Task: estimate the optB88-vdW//rev-vdW-DF2 result for the reaction Zn(C2H5)2* + MoO2I2* → Zn(C2H5)2I* + MoO2I* on Mo(110) (remark: the same calculation in rev-vdW-DF2 missed its lab check; only an estimate, as no saddle converged; a reactant or product has no intact minimum).
Answer: activation barrier from the separately adsorbed reactants 1.05 eV

Q: What does optB88-vdW//rev-vdW-DF2 give for the elementary step cyclo[C(CH<sub>2</sub>CH<sub>3</sub>)CHCH(O)CHCH]* + O* -> cyclo[C(CHCH<sub>3</sub>)CHCH(O)CHCH]* + OH* on the Ru(10-11) surface (remark: the same calculation in rev-vdW-DF2 missed its lab check)?
A: The activation barrier from the separately adsorbed reactants is 1.31 eV.

Q: What does optB88-vdW//rev-vdW-DF2 give for the reaction Rh(acac)2* + O* → Rh(acac)* + CH3C(O)2CHC(CH3)O* on Rh(111) (acac: acetylacetonate) (remark: the same calculation in rev-vdW-DF2 missed its lab check; close to its periodic image, so may depend on the cell's size; DFT didn't follow the whole path)?
A: The activation barrier from the separately adsorbed reactants is 2.20 eV.